tetragonal Ba3BeN2O [P4/mmm] by rMGGAC (remark: doubtful) → directionally averaged hole effective mass (harmonic mean) 0.945 m₀
orthorhombic Rb2Na2MgZn3As4 [Fmm2], at 4.5 GPa by HSE06 hybrid DFT → d_max from Na to its first coordination shell 3.193 angstrom, change in cell volume -12.81 %
monoclinic CdAlSbO [Cm] by r2SCAN meta-GGA → density 5.109 g/cm3, average nearest-neighbor distance ⟨d_NN⟩ 2.137 angstrom, mean shortest distance from O to any other atom 1.756 angstrom
rhombohedral NaZr2AsTe2 [R-3m] by DFT (PBEsol) → C33 82.18 GPa, C44 31.29 GPa, Hill-averaged Poisson ratio 0.272, speed of sound (longitudinal, polycrystalline) 4.003 km/s, shear sound speed (polycrystalline) 2.242 km/s, θ_D from elastic constants 255.9 K